Within r2SCAN+rVV10, CaBe2Se3 (space group Cmc21) is found to have a density ρ of 3.84 g/cc, an energy relative to competing phases of 137 meV atom⁻¹ and a cohesive energy E_c of 4.29 eV atom⁻¹. Within DFT-PBE, Li2PtS3 (space group C2/m) is found to have a density ρ of 5.03 g/cc, an energy relative to competing phases of 62 meV atom⁻¹ and a cohesive energy E_c of 3.79 eV atom⁻¹. KAlSiS4 (space group P422) was studied in DFT-r2SCAN, where its density ρ equals 2.01 g/cc, its energy relative to competing phases equals 10 meV atom⁻¹ and its cohesive energy E_c equals 4.23 eV atom⁻¹. Li2MnO2 (space group P42/nmc) was studied in DFT-r2SCAN, where its density ρ equals 3.35 g/cc and its cohesive energy E_c equals 4.36 eV atom⁻¹.